DFT results

compound	space group	system	method	lattice contribution to the c-axis thermal conductivity at 300 K from Boltzmann transport theory at the r2SCAN level [W m-1 K-1]
rhombohedral Zn3InPSe3	R3m	temperature: 300	r2SCAN+rVV10	11.73
orthorhombic MgAl2SiP4	Pmn2_1	temperature: 300, grain: 20	r2SCAN+rVV10	34.75